Computed values

Task: estimate the rev-vdW-DF2//r2SCAN+rVV10 result for the reaction Hf* + 4 F* + HCOOH(g) → Hf vacancy + HfF3(HCOO)(g) + HF(g) at a top Hf atom (originally bonded to 5 F and 1 O) on amorphous HfO2 with 6.7 F per nm² (1.19 nm² cell) (remark: r2SCAN+rVV10 missed its lab check on which materials etch; one patch of a glass that a learned potential made; the surface is metastable, as it has a lower form).
Answer: overall reaction energy, normalized per atom removed 3.66 eV